{"compound": "MgNa₂O₁₂Si₄Sn", "space_group": "P2/c, monoclinic", "system": "F substitutional on O", "method": "the study of a defect in HSE06 (on r2SCAN's structures)", "dopant donor level below the CBM (HSE06) [eV]": 1.46, "HSE06 acceptor ionisation energy of the defect, measured from the top of the valence band [eV]": 4.17, "deepest defect level from the nearest band edge (HSE06) [eV]": 1.46}